Simulation summary

Mo3 Pt1 S7 Te1 [#156] by DFT-LDA -> density of states within about 0.4 eV of the Fermi energy 0.272 states/eV per atom